First-principles data

DFT (r2SCAN) predicts that the Eu/CdZnTe₂(001) metal-semiconductor junction has an interface energy of -4.55 J/m².